{"compound": "Ra2EuBiO6", "space_group": "C2/m", "method": "DFT (r2SCAN)", "effective mass of electrons [m_e]": 6.90}